crystal	system	method	Si(central)–H(leaving) bond length [Å]	imaginary frequency (absolute value) [cm-1]	Si···O distance for the bond being formed [Å]	angle between the incoming and leaving groups at the reaction center [deg]
first transition state in the aqueous oxidation of the Si-H bond of Si(SiH3)F2-H (a cluster model of silicon) by H2O2 with NH3	3 further explicit waters, etchant at 1 mol/L, its parts already together, multistep oxidation; at this point: Si-O forms and H transfer	B3LYP-D4/C-PCM	1.469	141	2.347	73